First-principles data

The adsorbed product of the step Zr-O-H* + Hf(NMe2)4 → Zr-O-Hf(NMe2)3* + HNMe2 (earlier: ZrCl4 binds at O-H and loses Cl as HCl, then H2O replaces the grafted group's Cl with OH, releasing HCl (three times)) on OH-terminated α-cristobalite SiO₂(101) bearing 4.9 single Si–OH groups per square nanometer (areal coverage of 0.61 per square nanometer) was studied in r2SCAN on r2SCAN+rVV10 geometries (remark: the product may have lower forms), where its adsorbate-induced vacuum level shift relative to the adsorbate-free surface equals -0.61 eV.
Reacted H2Se (split into HSe (on Hf) and H (on O)) on hydroxylated monoclinic HfO₂ (1̄11) facet with 2.3 terminal OH and 2.3 μ-OH groups per nm² (areal coverage of 0.76 per square nanometer) was studied in r2SCAN on r2SCAN+rVV10 geometries (remark: other products may be lower), where its adsorbate-induced vacuum level shift relative to the adsorbate-free surface equals 0.17 eV.
Reacted SiI4 (split into I3Si (on O) and I (with no bond to the surface)) on OH-terminated amorphous Al₂O₃ (7.2 OH nm⁻²) (areal coverage of 0.90 per square nanometer) was studied in r2SCAN on r2SCAN+rVV10 geometries (remark: one small patch, and a learned potential made the glass; the surface is metastable, as it has a lower form; other products may be lower), where its adsorbate-induced vacuum level shift relative to the adsorbate-free surface equals 0.60 eV.
Reacted GaCl3 (split into Ga (on Si) and 3 × Cl (on Si)) on bare Si(100) p(2×2) surface with tilted dimers (areal coverage of 0.85 per square nanometer) was studied in r2SCAN on r2SCAN+rVV10 geometries (remark: other products may be lower), where its adsorbate-induced vacuum level shift relative to the adsorbate-free surface equals -0.16 eV.